| compound | space group | method | density of states at the Fermi level [per eV per atom] |
|---|---|---|---|
| Ca₃Pt₂ | P3̄m1, #164 | r2SCAN | 0.36 |
| Mg₃IrBi | Pmma, #51 | r2SCAN | 0.28 |
| Ba₂CaSn₂Sb₄ | C2/m, #12 | r2SCAN+rVV10 | 0.30 |
| Y₃Zn₂ | P4/mbm, #127 | r2SCAN | 0.51 |
| AgAuZn14 | Amm2 | r2SCAN | 0.19 |
| La₆NTe₅ | C2/m, #12 | r2SCAN+rVV10 | 0.65 |
| CaPd₄Si₃ | P4/mmm, #123 | r2SCAN | 0.52 |
| Y₅Al₂Sb₂ | Cmce, #64 | r2SCAN+rVV10 | 0.41 |